Simulation summary

Compound, Space group, Method, V/N [Å^3/atom]
Cs2CaZn2SeS3, Cm, vdW-DF-C09, 25.8
CuAu5, "P4/mmm, tetragonal", r²SCAN+SOC, 16.4